Calculated properties

compound	symmetry	case	functional	remark	result
CrTiHfN3	P3m1	(11-20) surface, 9.2 Å film	hybrid DFT (HSE06)	not the ground state; doubtful: the cells may be in different spin or electronic states, so their differences needn't come from the stated change	total magnetic moment per atom 0.39 μB per atom
BaAuSn	P-6m2	-	DFT (r2SCAN)	doubtful: it relaxed to a cell whose proportions differ from the given one's by over 8%	average DOS within approximately ±0.2 eV of the Fermi level 0.650 states/eV per atom; mean carrier speed at the Fermi energy 4.539 10⁵ m/s; polycrystalline shear modulus in the Voigt-Reuss-Hill approximation 14.20 GPa; VRH Young's modulus 37.93 GPa; elastic stiffness coefficient c11 86.34 GPa; elastic stiffness coefficient c12 41.65 GPa
Mg2ZrO4	C2/m	neutral magnesium vacancy, simulation box of 42 atoms	hybrid DFT (HSE06)	-	theoretical widest band gap in the vicinity of the Fermi level 3.397 eV; theoretical electronic gap between occupied and empty levels 1.993 eV; total magnetic moment per cell 2 μ_B; largest local spin magnetic moment μ_spin 0.670 μ_B
laurionite-type HPbOI	-	-	DFT (PBEsol)	-	theoretical widest band gap in the vicinity of the Fermi level 2.762 eV; theoretical electronic gap between occupied and empty levels 2.762 eV
Ta4Nb3	R-3m	(0001) surface, 13.2 Å thick layer	DFT (r2SCAN)	-	surface energy σ 2.86 J/m^2
1T-TiSe2	-	lead-on-titanium substitution, sublattice concentration 1/9	DFT (r2SCAN)	-	average DOS within approximately ±0.4 eV of the Fermi level 0.298 states/eV per atom
Ti2Ge	P4/nmm	(101) surface, 9.7 Å film	optB88-vdW	-	work function 3.17 eV
SnSiGe2	P-4m2	Sb substituting for Sn (site 1 of 2), 12.5% Sb	hybrid DFT (HSE06)	-	theoretical widest band gap in the vicinity of the Fermi level 0.328 eV; theoretical electronic gap between occupied and empty levels 0.000 eV
CsCl-type FeSi	-	osmium-on-iron substitution, with 12.5% osmium	rMS-RPBEl	-	average DOS within approximately ±0.4 eV of the Fermi level 0.289 states/eV per atom
Ca2CdBi2	Cmc21	(010) surface, 17.5 Å film	HISS	-	theoretical min. direct gap 0.809 eV
ordered HfS0.25Se1.75	Pm	niobium-on-hafnium substitution (site 3 of 4), sublattice concentration 1/8	HSE06+D3(BJ)	doubtful	total magnetic moment per cell 1 μ_B; largest local spin magnetic moment μ_spin 0.696 μ_B
NbSiSb	P4/nmm	-	DFT (r2SCAN)	-	a-axis lattice constant 3.654 Å; unit cell dimension c 8.216 Å; theoretical density 7.348 g/cm3; mean nearest-neighbour distance 2.703 Å; shortest interatomic contact 2.584 Å
MgSn4ZnO6	-	neutral zinc-on-tin antisite (site 2 of 4) in a sheet, simulation box of 36 atoms	DFT (LDA)	-	theoretical widest band gap in the vicinity of the Fermi level 2.414 eV; theoretical electronic gap between occupied and empty levels 2.414 eV
InGa4P5	I-4m2	-	PET-OMat-S (machine-learned potential)	-	elastic stiffness coefficient c44 55.71 GPa; ν (Hill average) 0.249; empirically estimated Vickers hardness 6.585 GPa; isotropic aggregate V_P 5.600 km s⁻¹; polycrystalline transverse sound velocity 3.239 km s⁻¹; θ_D^el 382.5 K
WMo3S6Se2	Imm2	neutral sulfur-on-selenium antisite, relative to the pure elements, supercell of 24 atoms	DFT (r2SCAN)	doubtful: it includes the strain energy of another functional's geometry	formation energy -0.51 eV
Rh5Al	-	slab model of the (101) surface, film thickness ~11 Å, {331}-oriented with respect to the parent cubic axes	HSEsol	-	work function 4.70 eV